DFT results

Within r²SCAN on HSE06 geometries, Cr_B in BN (F-43m, #216) (charge -1, spin 2, about Cs symmetry, nucleus: B with 4 N at 1.51 to 1.58 Å, 2.61 Å from the atom with the most spin, mean of 2 alike) (remark: in a test radical the isotropic part was over 25% off the all-electron value) is found to have an isotropic ¹¹B hyperfine coupling constant of 4.96 MHz and an axial part b of the boron-11 hyperfine tensor (where A∥ = a + 2b) of 1.10 MHz.